First-principles data

Task: estimate the HSE06 hybrid DFT result for the (100) surface of Sr2Ag2In in P4/mbm (8.1 Å film).
Answer: workfunction 2.51 eV

Q: What does GGA-PBEsol give for Cd4FeOSe4(100) surface in I-4 (4.5 Å thick film)?
A: The workfunction is 5.16 eV.

Q: What does r2SCAN meta-GGA give for ordered Hf0.2Zr0.8C(110) surface in I4/mmm (9.3 Å thick film)?
A: The workfunction is 3.96 eV.

Task: estimate the MS0 result for PtNiCu2Al6(010) surface in Cm (4.1 Å thick film).
Answer: workfunction 4.68 eV

Q: What does HSE06 hybrid DFT give for Zr3Rh2PdAl3(10-10) surface in P-62m (6.2 Å thick film)?
A: The workfunction is 3.61 eV.

Task: estimate the r2SCAN meta-GGA result for the (001) surface of MgPd2 in Pnma (4.1 Å film).
Answer: workfunction 4.00 eV

Q: What does HSE12s give for the (100) surface of YIr2GaSi in P4/nmm (8.1 Å film)?
A: The workfunction is 4.15 eV.

Q: What does r2SCAN meta-GGA give for a slab cut parallel to the (101) plane of Mg3Zr4 (t_film ≈ 9 Å, surface ∥ parent {771}_cubic, outermost Mg → Cd)?
A: The workfunction is 3.45 eV.

Task: estimate the r²SCAN+SOC result for Hf3Ti2TaN6(010) surface in C2/m (14.0 Å thick film).
Answer: workfunction 3.20 eV

Task: estimate the r2SCAN meta-GGA result for Ca8Ga2Si(100) surface in C2/m (8.5 Å thick film).
Answer: workfunction 2.72 eV

Task: estimate the GGA-PBEsol result for RuNi5Al6(010) surface in Cmmm (18.4 Å thick film).
Answer: workfunction 4.87 eV

Q: What does GGA-PBEsol give for Zr4Ag3(100) surface in I4/mmm (5.0 Å thick film)?
A: The workfunction is 3.62 eV.

Q: What does r2SCAN meta-GGA give for ScAuIn(10-10) surface in P63/mmc (12.4 Å thick film)?
A: The workfunction is 3.06 eV.

Task: estimate the HSE06 hybrid DFT result for ScNiSn(100) surface in Pnma (13.2 Å thick film).
Answer: workfunction 4.33 eV

Q: What does vdW-DF2 give for Zr6N2O(001) surface in Pnnm (4.9 Å thick film)?
A: The workfunction is 3.58 eV.

Task: estimate the HSE06 hybrid DFT result for Y3Ir2NiAl3(10-10) surface in P-62m (12.0 Å thick film).
Answer: workfunction 3.00 eV